Computed values

Formula, Space group, Case, Method, Remark, Result
"O vacancy with two H inside, in amorphous InGaZnO (cation ratio In:Ga:Zn = 1:3:2)", -, -, HSE06 (relaxed in HSE06), a learned potential made the glass; not checked against measurements, scatter across sites (one standard deviation) of the lowest single-hop barrier to association of two cation-bound H atoms into H₂ in charge state 0 0.16 eV; site-to-site standard deviation of the lowest single-hop barrier from two metal-bound H atoms to one metal-bound H and a hydroxyl group in charge state 0 0.56 eV
C, Fd-3m, "Zn on C's site, charge +1, 3 unpaired electrons", HSE, "its small supercell probably lowers the symmetry; from a small supercell, whose images affect the defect strongly", Zn–C interatomic distance (4 closest C neighbours) 1.81 Å; Zn–C stretching force constant for the 4 nearest C neighbors 19.5 eV/Å²
gas-phase reaction MgCp(NEt2) → MgCp + NEt2, -, -, CCSD(T)//PBE0-D3(BJ), not checked against measurements, bond strength as the dissociation enthalpy at T = 298 K 300.5 kJ/mol
Si in place of one Ti atom in the top plane of the Si/Ti-terminated C54-TiSi2(131) surface, -, indexed with a < b < c, RPBE on rescaled rev-vdW-DF2 geometries, the same calculation in rev-vdW-DF2 missed its lab check on pure metals, substitutional energy of Si at the Ti site (μ_Si and μ_Ti from the pure solids) 1.36 eV; segregation energy E_seg with respect to the same type of site at a depth of 4.6 Å (negative if this site is favoured) -2.35 eV
TaN, No. 187, "silicon diffusion via vacancies, occupying the N lattice site, associated with a missing N atom", optB86b-vdW on r2SCAN geometries, not checked against measurements; may not be converged with the cell's size, "vacancy–solute binding energy, positive for attraction 0.50 eV"
lone Cu atom on a substrate-free h-BN monolayer with a four-atom hole left by taking out one B and its three nearest neighbours, -, -, HSE06+rVV10 on r2SCAN+rVV10 geometries, the same calculation in r2SCAN+rVV10 missed its lab check, "binding energy at the most stable site, relative to the free atom (positive = bound) 1.49 eV; energy at the global minimum site vs. adatom on the pristine sheet -1.23 eV"
exchange reaction HfCl₄(g) + Zn(C₂H₅)₂(g) → Hf(C₂H₅)Cl₃(g) + Zn(C₂H₅)Cl(g), -, -, transition-state theory with Eckart tunneling on PBE0-D3(BJ)//ωB97X-D3(BJ), "not checked against measurements; part of the path wasn't followed, so the barrier may be higher; overstated, as the saddle lies below the reactants", base-10 logarithm of the limiting high-pressure rate constant k∞ in cm³ molecule⁻¹ s⁻¹ at 100 °C -13.0; base-10 logarithm of the limiting high-pressure rate constant k∞ in cm³ molecule⁻¹ s⁻¹ at 200 °C -13.6; base-10 logarithm of the limiting high-pressure rate constant k∞ in cm³ molecule⁻¹ s⁻¹ at 300 °C -13.9; base-10 logarithm of the limiting high-pressure rate constant k∞ in cm³ molecule⁻¹ s⁻¹ at 400 °C -14.1
"TiN(111) with a full O layer on the sites of the next N layer and one third of the O terminated by H, versus amorphous SiO₂ (4.1 OH/nm²)", -, "initial uptake of MoCl5 after the inhibitor (dimethylamino)trimethylsilane (100 Pa; a full layer wherever it stays), p_precursor = 10 Pa", transition-state theory on rev-vdW-DF2//r2SCAN+rVV10 (no better than guessing on published processes), "this method missed its lab check on sticking probabilities; first steps on ideal surfaces, not a film's selectivity; one patch of a glass that a learned potential made; the slab has a lower form; this approach missed its lab check on selectivity; uptake on oxidised TiN is rough", log10 of the uptake rate on oxidised TiN over that on SiO₂ at 250 °C 17.3
Si, -, "boron–nitrogen complex (B_Si–N_Si), charge -1, spin 1/2, about C3v symmetry, nucleus: Si with 4 Si at 2.36 to 2.38 Å, 3.78 Å from the atom with the most spin, mean of 6 alike", DD-PBE0 on HSE06 geometries, sensitive to the k-mesh, net spin within the atom's Voronoi cell 0.011 electrons
"the aqueous cleavage of the Sn-O bond of Sn(OH)3-OGa(OH)2(H2O) (a cluster model of an oxide of In, Ga, Zn or Sn, such as IGZO or ITO) by HF with H3O⁺", -, "3 further explicit waters, etchant at 1 mol/L, its parts already together, a path on which the metal first binds the new group", ωB97M-V/SMD//B3LYP-D4, "this method missed its lab check; the change with temperature is unreliable; the metal has fewer neighbors than in many solids, so may react far more easily than its film; the metal may hold too few waters; ωB97M-V's barriers on metals are below measured ones; forms with a further bridge, which can be much lower, were left out", "ΔG‡(80 °C, largest rise from reactants or any earlier minimum) 59.3 kJ/mol; per-bond log10 TST rate (rate in s⁻¹) for 1 M preassociated etchant at T = 80 °C 4.1"
gaseous [MgBr2]2, -, name: magnesium dibromide dimer, ωB97M-V without VV10//ωB97X-D3(BJ), -, molecular dipole moment 0.02 D
sublimation 1/2 Mn2(C8H19N2)2(NEt2)2(s) → MnC12H29N3(g) (C8H19N2 has SMILES CC[N-]C(C)(C)CN(C)C), -, "molecular solid, space group: P1̄, formula units per primitive cell: 2", rev-vdW-DF2, "this method missed its lab check on differences between like compounds; the crystal's bond lengths may be wrong, to judge by measurements; this functional's sublimation energies depend on the pseudopotentials", "ΔE_sub (static, no vibrations) 161.7 kJ/mol; heat of sublimation at 298 K (approximated as static energy − 2RT) 156.7 kJ/mol"
Co substituting for Ru at the Σ3 (112)[1-10] symmetric tilt grain boundary in CsCl-type RuAl, -, 2.29 solute atoms per nm², r²SCAN, -, "minimum Co-Ru distance 2.48 Å; minimum Co-Al distance 2.56 Å; Bader charge of the Co solute -0.34 e; Δδn (normal expansion, relative to clean GB) -0.02 Å"
an extra F atom in amorphous Ti42Si8N50, -, "in one cell, at the most stable site, with nearby atoms Ti 2.10, Ti 2.17, Ti 2.17, Ti 2.46 Å away", r²SCAN, "a most stable site has a host atom moved to another place, and a lower one may have been missed; a learned potential made the glass", partial charge on fluorine from Bader analysis -0.82 e; estimated fluorine partial volume v_F -1.7 Å³; maximum atomic displacement in the host (occurring for N) 2.09 Å
"elementary step cyclo[CH(O)CH₂CH₂CHCHCH]* → 1,3-CHD* + O* over W(110)", -, "chd: 1,3-cyclohexadiene", rev-vdW-DF2, this method missed its lab check, "intrinsic activation energy of the surface step, from the adsorbed reactant 0.28 eV"
CoSi2, Fm-3m, "Au migration by the vacancy mechanism, on Si's site, paired with a vacancy of Si", optB86b-vdW on r2SCAN geometries, the same calculation in r2SCAN missed its lab check, Ea for diffusion at constant cv 0.44 eV
NiAs-type NbS, -, r2SCAN-relaxed structure, GGA-PBEsol, the lattice has imaginary phonons at 295 K in one or more functionals, "a-axis ρ₀λ figure of merit in the constant-mean-free-path approximation 7.82 ×10⁻¹⁶ Ω m²; ρλ along the c axis at constant λ 8.16 ×10⁻¹⁶ Ω m²; ρ×λ figure of merit (constant mean free path, from the isotropic average of the conductivity tensor) 7.93 ×10⁻¹⁶ Ω m²"
gas-phase dissociative electron attachment e⁻ + ZrCpBr3 → ZrBr3 + Cp⁻, -, -, r2SCAN-D4//ωB97X-D3(BJ), not checked against measurements, thermochemical threshold at 0 K 2.36 eV
"aqueous cleavage of the Si-O bond of Si(OH)-O at a corner of the cage Si4O6, whose other corners bear H (a cluster model of SiO2) by F⁻", -, "3 additional explicit H₂O, etchant at 1 mol L⁻¹, associative reaction path", ωB97M-V/SMD//B3LYP-D4, this method missed its lab check; the change with temperature is unreliable, "ΔG‡(80 °C, largest rise from reactants or any earlier minimum) 42.9 kJ/mol; log₁₀(k_TST/s⁻¹) per bond (80 °C, [etchant] = 1 M) 6.5"
bare Cu(111), -, "reaction CH3O3S* + H2O → MeSO3H + OH* at a full inhibitor layer of methanesulfonic acid (bound by MeSO3H → CH3SO3* + ½ H2; 5.4 per nm²), 1.48 nm² cell, gas at 10 Pa", transition-state theory on rev-vdW-DF2//r2SCAN+rVV10, r2SCAN+rVV10 missed its lab check on layers' densities and losses; includes a rearrangement of the surface; other bonds change too, "Arrhenius activation energy at 250 °C, relative to the adsorbed state 0.51 eV; log10 of the forward rate constant from the adsorbed state (s⁻¹) at 250 °C 8.2"
Mo₃Al₈, No. 12, "hop of a host Al atom into an adjacent Al vacancy, initial site Al 4i (NN: Al, 2.65 Å), final site Al 4i (NN: Al, 2.68 Å), 2.69 Å apart, fractional Δr = (0.04, -0.5, -0.19), unit cell with β = 101°", RPBE + a wind-force scattering model, "the same calculation in r2SCAN missed its lab check; the scattering model may not suit this case; may be far off, as the crystal has few carriers; the calculated sign isn't robust; its sign is often wrong in transition metals", "electromigration wind-force coefficient K, Z*_wind × ρ, with j parallel to the jump vector (negative = force in the direction of electron flow) -542 uOhm cm"
"dried a-SiO₂ with strained, exposed Si atoms and 1.4 free OH groups per nm²", -, "F atom (bonded to Hf; one of 3 alike) of intact adsorbed HfF4, adsorbed at a surface density of 0.69 × 10¹⁴ per cm²", r2SCAN ΔSCF on r2SCAN+rVV10 geometries, "its lab check passed, but had no case like this; one small patch, and a learned potential made the glass; the surface is metastable, as it has a lower form; partly dissociated, with a bond stretched by over 18%; at best metastable, as a reacted form is lower", "F 1s BE (vs. E_vac of the adsorbate-free surface, one-point calibration to experiment) 690.91 eV"
surface reaction CH₃CH_ads → CH₃_ads + CH_ads over Rh(211), -, -, rev-vdW-DF2, this method missed its lab check, "intrinsic activation energy of the surface step, from the adsorbed reactant 0.89 eV"
monoclinic ZrO2, P21/c, "F on O's site next to Si on Zr's site, in its lowest form at each charge", HSE, its two charges lie on unlike sites or axes; not checked against measurements, "transition level (+/-) above Ev 4.75 eV; pressure coefficient of ε(+1/-1) − EV 32 meV/GPa; pressure coefficient of the (+1/-1) transition level relative to the conduction band, as depth below the CBM -36 meV/GPa"